Task: estimate the r2SCAN meta-GGA result for LiNpNSe (space group R-3m).
Answer: conduction-band density-of-states effective mass 6.5 m_0, effective density of states in the conduction band at 300 K 4.2e+20 cm^-3, E(next same-spin CB) − E(lowest CB) 0.20 eV, hole effective mass 1.7 m_0, effective hole mass for density of states calculations 4.2 m_0 and 300 K effective density of valence-band states N_V 2.2e+20 cm^-3